ωB97M-V/SMD//B3LYP-D4 with 12 explicit outer waters gives Hf(C3H2O4)(H2O)6²⁺ (aq) (square antiprismatic, singlet, ligand bound by 2 carboxyl O; ligand, in any protonation state: malonate) a total IAO charge of the explicit outer hydration shell of 0.73 e.
HSE06-D3//r2SCAN+rVV10 predicts that HF on an a-HfO2 surface with an OH density of 6.7 nm⁻² (coverage 0.84 per nm², reacted: split into F (on Hf) and H (on O), 1 F-H bond opened) (remark: not checked against measurements; one small patch, and a learned potential made the glass; other products may be lower) has a reactive chemisorption energy, gas-phase reference (negative = exothermic) of -1.40 eV.
HSE06 on r2SCAN geometries predicts that an In atom (bonded to 5 O; 3.53 Å from the defect) at interstitial H (charge -1; as H on metal; nearest metals Ga at 1.6 Å, Zn at 1.7 Å, Ga at 3.1 Å, Ga at 3.1 Å and Ga at 3.1 Å) in amorphous InGaZnO4 of low density (5.53 g/cm³) (remark: such values missed their lab check, which had only other elements; a learned potential made the glass; usually not the lowest form at this charge) has a QCC C_Q for In-115 of 171 MHz.
RPBE gives rhodium–silicon divacancy in rhodium silicide (RhSi) (P2_13, #198) (remark: the same calculation in r2SCAN missed its lab check on diffusion in compounds; a lower path may exist) a migration energy barrier of 1.18 eV, an activation energy for diffusion (formation + migration), stoichiometric crystal at 300 °C of 3.06 eV and a migration barrier Em (reference: lowest metastable intermediate on the minimum-energy path) of 1.16 eV.